DFT results

According to hybrid DFT (HSE06), PdPtNi₂GeSi in P4mm has a bulk modulus of 205 GPa.

According to DFT (r2SCAN), Mg₂ScSn in P4/mmm (pressure: 6 GPa) has a dilatation ΔV/V of -8.015 %.

At the PET-OMat-S (machine-learned potential) level, Li₂CaZnSb₂ in P4̄m2 (remark: without LO-TO splitting) shows an ω_max(Γ) of 329 cm-1.

At the HSEsol level, CuCdAs in P6₃mc shows a volume per atom of 20.2 Å^3/atom.

According to DFT (r2SCAN), Nb₂OsNiSn₂ in I4̄2d has a volume per atom of 18.9 Å^3/atom.

At the DFT (r2SCAN) level, Mn₃N in P6₃22 (remark: not the ground state; doubtful; without LO-TO splitting) shows an ω_max(Γ) of 518 cm-1.

According to vdW-DF-cx, Hf₂VS₂Se₄ in P3m1 (same cell size and shape as Hf₂ZrS₂Se₄) has a calculated bandgap of 0.00 eV.

According to optPBE-vdW, Sc2In2Ga3N7 in R3m has an effective mass of electrons of 0.28 m0.